Computed values

PBEsol run on SrAg2SnGe (Imm2) finished: bulk modulus B_0 = 66 GPa